First-principles data

Crystal  Space group  Functional  Remark  Result
VWS₄  R3m  r2SCAN+D3(BJ)  -  density of states within about 0.2 eV of the Fermi energy 0.174 states/eV per atom; electron spin polarization in an energy window around E_F -70.90 %; largest atomic spin magnetic moment 0.983 μB
ScS₄  P4/mcc  WC  doubtful  density of states within about 0.2 eV of the Fermi energy 0.281 states/eV per atom